Calculated properties

| formula | symmetry | functional | remark | lowest plasmon energy ħω_p (highest-conductivity or averaged polarization) [eV] |
|---|---|---|---|---|
| VB4 | Pnnm, #58 | r²SCAN, for the best-conducting or the mean polarisation | above a zero of ε1 at 1.49 eV that is too damped to count | 9.29 |
| Li5Ge3Sb | Amm2, #38 | r²SCAN, for the best-conducting or the mean polarisation | - | 14.37 |
| Ti4AlSi2N8 | P6_3mc, #186 | r²SCAN, for the best-conducting or the mean polarisation | - | 1.90 |
| Au3Cs | R-3m, #166 | r²SCAN, for the best-conducting or the mean polarisation | above a zero of ε1 at 4.52 eV that is too damped to count | 5.98 |